Q: What does r2SCAN+U give for Ca6VO8 (I4/mmm)?
A: The first-neighbor distance r(V–O) is 1.97 Å and the first-neighbor distance r(Ca–O) is 2.35 Å.

Task: estimate the r2SCAN meta-GGA result for LiCaPuF8 (C2).
Answer: first-neighbor distance r(Li–F) 1.99 Å, first-neighbor distance r(Pu–F) 2.11 Å and first-neighbor distance r(Ca–F) 2.28 Å

Q: What does r2SCAN+rVV10 give for Cs4K3NaBr8 (R-3m)?
A: The first-neighbor distance r(Na–Br) is 3.15 Å, the first-neighbor distance r(K–Br) is 3.27 Å and the first-neighbor distance r(Cs–Br) is 3.54 Å.

Q: What does r2SCAN meta-GGA give for tetragonal In3ZnAu4Sr2 (P-4m2, tetragonal)?
A: The first-neighbor distance r(Au–In) is 2.70 Å, the first-neighbor distance r(Au–Zn) is 2.71 Å and the first-neighbor distance r(Sr–Au) is 3.58 Å.

Q: What does r2SCAN+rVV10 give for cubic TiNpBa2S6 (Fm-3m, cubic)?
A: The first-neighbor distance r(Ti–S) is 2.40 Å, the first-neighbor distance r(Np–S) is 2.61 Å and the first-neighbor distance r(Ba–S) is 3.54 Å.

Q: What does r2SCAN meta-GGA give for tetragonal AuPd6Sc (P4/mmm, tetragonal)?
A: The closest Pd–Pd contact distance is 2.76 Å, the first-neighbor distance r(Pd–Au) is 2.78 Å and the first-neighbor distance r(Sc–Pd) is 2.78 Å.

Task: estimate the r2SCAN meta-GGA result for tetragonal Pd3Hf5 (P4/mmm, tetragonal).
Answer: first-neighbor distance r(Hf–Pd) 2.83 Å

Task: estimate the r2SCAN+rVV10 result for trigonal Ba2HOBr (P3m1, trigonal).
Answer: first-neighbor distance r(Ba–O) 2.43 Å, first-neighbor distance r(Ba–H) 2.56 Å and first-neighbor distance r(Ba–Br) 3.38 Å

Q: What does r2SCAN meta-GGA give for PtAg4Zn5 (P4/mmm)?
A: The first-neighbor distance r(Pt–Zn) is 2.65 Å and the first-neighbor distance r(Ag–Zn) is 2.76 Å.

Task: estimate the r2SCAN+U result for monoclinic Cd2CuRb3F9 (C2/m, monoclinic).
Answer: first-neighbor distance r(Cu–F) 1.90 Å, first-neighbor distance r(Cd–F) 2.20 Å and first-neighbor distance r(Rb–F) 2.96 Å

Q: What does r2SCAN meta-GGA give for RuAgSn4 (I4/mcm)?
A: The first-neighbor distance r(Ru–Sn) is 2.82 Å and the first-neighbor distance r(Ru–Ag) is 2.86 Å.

Task: estimate the r2SCAN+rVV10 result for monoclinic Sn6AsSe3S2 (C2/m, monoclinic).
Answer: first-neighbor distance r(Sn–As) 2.87 Å, first-neighbor distance r(Sn–S) 2.87 Å and first-neighbor distance r(Sn–Se) 2.90 Å

Q: What does r2SCAN meta-GGA give for tetragonal Pd3RuLa2As4 (P-4m2, tetragonal)?
A: The first-neighbor distance r(Pd–As) is 2.49 Å, the first-neighbor distance r(Ru–As) is 2.55 Å and the first-neighbor distance r(La–As) is 3.32 Å.

Q: What does r2SCAN+rVV10 give for orthorhombic GdO(NO3) (gadolinium oxynitrate) (Aem2, orthorhombic)?
A: The first-neighbor distance r(N–O) is 1.19 Å and the first-neighbor distance r(Gd–O) is 2.25 Å.

Q: What does r2SCAN meta-GGA give for orthorhombic Np2CoCsS4 (Cmcm, orthorhombic)?
A: The first-neighbor distance r(Co–S) is 2.32 Å, the first-neighbor distance r(Np–S) is 2.77 Å and the first-neighbor distance r(Cs–S) is 3.42 Å.

Task: estimate the r2SCAN+rVV10 result for C16H17ClO6 (C2).
Answer: first-neighbor distance r(H–O) 0.97 Å, first-neighbor distance r(C–H) 1.08 Å, first-neighbor distance r(C–O) 1.21 Å, closest C–C contact distance 1.33 Å and first-neighbor distance r(C–Cl) 1.83 Å

Q: What does r2SCAN+rVV10 give for orthorhombic Ga2BaTe2S2 (Cccm, orthorhombic)?
A: The first-neighbor distance r(Ga–S) is 2.29 Å, the first-neighbor distance r(Ga–Te) is 2.62 Å and the first-neighbor distance r(Ba–S) is 3.43 Å.

Q: What does r2SCAN+rVV10 give for PtGa2I4Br4 (C2/m)?
A: The first-neighbor distance r(Ga–Br) is 2.29 Å and the first-neighbor distance r(Pt–I) is 2.61 Å.

Q: What does r2SCAN+rVV10 give for CdZn2AsI3 (Pm)?
A: The first-neighbor distance r(Zn–As) is 2.38 Å, the first-neighbor distance r(Cd–As) is 2.55 Å and the first-neighbor distance r(Zn–I) is 2.61 Å.

Task: estimate the r2SCAN meta-GGA result for tetragonal SnGaAg2S4 (I-4, tetragonal).
Answer: first-neighbor distance r(Ga–S) 2.29 Å, first-neighbor distance r(Ag–S) 2.54 Å and first-neighbor distance r(Sn–S) 2.60 Å

Q: What does r2SCAN meta-GGA give for ScTiRhPt (F-43m)?
A: The first-neighbor distance r(Sc–Pt) is 2.76 Å, the first-neighbor distance r(Sc–Rh) is 2.76 Å and the first-neighbor distance r(Ti–Rh) is 2.76 Å.

Q: What does r2SCAN+rVV10 give for monoclinic C16H12Cu2HgI4N2S (C2/c, monoclinic)?
A: The first-neighbor distance r(Hg–I) is 2.83 Å.

Task: estimate the r2SCAN meta-GGA result for orthorhombic ZnRu5Y6 (Immm, orthorhombic).
Answer: first-neighbor distance r(Y–Ru) 2.91 Å and first-neighbor distance r(Y–Zn) 3.00 Å

Q: What does r2SCAN meta-GGA give for orthorhombic UBeSr2S5 (Cmc21, orthorhombic)?
A: The first-neighbor distance r(Be–S) is 2.02 Å, the first-neighbor distance r(U–S) is 2.64 Å and the first-neighbor distance r(Sr–S) is 2.94 Å.